First-principles data

HSE run on Ga₂In₃AsSb₄ in R3m, no. 160, -2.25% uniaxial strain along [0001], other dimensions held finished: calculated smallest direct gap = 0.269 eV, strain energy = 5.272 meV atom⁻¹, uniaxial stress (tension positive) = -2.479 GPa
BEEF-vdW run on AgYGe in P6₃mc, no. 186 finished: enthalpy of formation = -0.57 eV/atom